{"compound": "monoclinic ZrO2", "space_group": "P21/c", "system": "La on Zr's site next to Ta on Zr's site, charge -1, spin 1/2, about C1 symmetry, nucleus: Ta with 7 O at 1.99 to 2.25 Å, part of the defect and with the most spin", "method": "PBEsol on HSE06 geometries", "remark": "transition-metal guests' couplings missed their lab check; much of the isotropic part may be the PAW potential's error; the PAW potential made test molecules' isotropic parts too large; the orbital term is left out, and may be large; the isotropic part lacks core polarization", "isotropic ¹⁸¹Ta hyperfine coupling a [MHz]": -226}
{"compound": "α-Al2O3", "system": "Ta in an interstitial position, charge 0, spin 1/2, about C1 symmetry, nucleus: Ta with 6 O at 2.16 to 2.22 Å and 2 Al at 2.31 Å, part of the defect and with the most spin", "method": "DD-PBE0 on HSE06 geometries", "remark": "transition-metal guests' couplings missed their lab check; much of the isotropic part may be the PAW potential's error; the PAW potential made test molecules' isotropic parts too large; the orbital term is left out, and may be large; the isotropic part lacks core polarization", "isotropic ¹⁸¹Ta hyperfine coupling a [MHz]": -411}